a-In-Al-Zn-O with an In:Al:Zn atomic ratio of 1:1:1 was studied in r²SCAN (remark: a learned potential made the glass; not checked against measurements), where its 4-fold coordinated Al fraction equals 78 %, its 5-fold coordinated Al fraction equals 20 % and its 6-fold coordinated Al fraction equals 2 %.
a-Al-Sn-Zn-O with an Al:Sn:Zn atomic ratio of 1:2:4 was studied in r²SCAN (remark: a learned potential made the glass; not checked against measurements), where its 4-fold coordinated Al fraction equals 65 %, its 5-fold coordinated Al fraction equals 32 % and its 6-fold coordinated Al fraction equals 3 %.